Crystal & Space group & System & Method & ΔE$_f$ [eV] \\
\hline
Cs4RbKSb2 & P-6m2 & neutral K-on-Rb antisite, 32-atom cell, from the pure elements & PBEsol & -0.09 \\